Simulation summary

| crystal | case | theory | zero-point energy correction to the barrier relative to the adsorbed reactant [eV] | change in zero-point energy from the separated reactants to the transition state [eV] | change in zero-point energy upon adsorption, before reaction [eV] | ZPVE term in ΔEr (sep. reactants → sep. products) [eV] |
|---|---|---|---|---|---|---|
| H-terminated Si(111) (one H per surface Si atom) | etch step (*Si)GeH(OH)2 + HCl(g) → *SiH + GeHCl(OH)2(g) (HCl breaking the last Ge-Si back bond), 1.15 nm² slab model | r2SCAN+rVV10 | -0.07 | -0.01 | 0.06 | 0.04 |